compound & space group & theory & remark & energy of formation [eV per atom] \\
\hline
MgAgF4 & P21/c & LDA & doubtful: it includes the strain energy of another functional's geometry & -2.50 \\
Mo3Au2 & I4/mmm & SevenNet-l3i5 (machine-learned potential) & - & 0.17 \\
Cs4RbAgO2Te & P4/mmm & r²SCAN & - & -1.12 \\
MgPb2S3 & Immm & AM05 & doubtful: it includes the strain energy of another functional's geometry & -0.72 \\
Ag2CuVTe4 & P-42m & r2SCAN+SOC & - & -0.24 \\
MgCdZn3Se5 & R3m & LDA & - & -0.73 \\
In2Ga3NAs4 & R3m & SG4 & - & -0.11 \\
Y2Zr2PbSb & Imma & r2SCAN+SOC & doubtful: it includes the strain energy of another functional's geometry & -0.79 \\
Eu3InO & Pm-3m & GGA-PBEsol & - & -1.46 \\
FrCs2I2Br & Cm & r2SCAN+SOC & doubtful: it includes the strain energy of another functional's geometry & -1.93 \\
InGa4NAs4 & R3m & GGA-PBEsol & - & -0.21 \\
Cd3Zn3SeOTe4 & Cm & MACE-MPA-0 (machine-learned potential) & - & -0.51 \\
MgPbPAs & I212121 & PET-MAD-S 1.6+D3(BJ) (machine-learned potential) & - & -0.21 \\
MgZn2Ge3As6 & C2 & r²SCAN & - & -0.23 \\
LiSr2CuO4 & P4/mmm & RPA@r2SCAN & - & -2.16 \\
Ti4GaSiN2 & P-6m2 & LDA & doubtful: it includes the strain energy of another functional's geometry & -1.48 \\
Mg2ScWO6 & C2/m & r²SCAN & - & -2.79 \\
CdHg6Se7 & R3m & PET-MAD-S 1.6 (machine-learned potential) & - & -0.33 \\
Ga5AlSb6 & C222 & vdW-DF3-opt1 & doubtful: it includes the strain energy of another functional's geometry & -0.13 \\
KNaCdSn & F-43m & GGA-PBEsol & - & -0.15 \\
YGaO2Se & P4mm & TM & doubtful: the cell isn't fully relaxed & -2.34 \\
Sc2GaP & Cmcm & r2SCAN+SOC & doubtful: it includes the strain energy of another functional's geometry & -1.20 \\
Co3Ni5 & P2/m & optB88-vdW & doubtful: it includes the strain energy of another functional's geometry & 0.00 \\
Na2CdGeS4 & I-42m & MACE-MPA-0 (machine-learned potential) & - & -0.76 \\
MoGeO2 & C2/m & r2SCAN+rVV10 & - & -1.34 \\
Ti2PtS4Se2 & P3m1 & r2SCAN+D3(BJ) & - & -1.15 \\
In2ZnZrN4 & Pm & GGA-PBEsol & - & -0.42 \\
Na3SeF & Pm-3m & HSE & - & -1.81 \\
FrKCl2 & R-3m & HSE & - & -2.03 \\
InIBr2 & Cm & r2SCAN+rVV10 & doubtful: it includes the strain energy of another functional's geometry & -1.11 \\
IrPtSi & F-43m & revTPSS & - & -0.65 \\
Ba3Ca & Fm-3m & PET-OMat-S (machine-learned potential) & - & 0.02 \\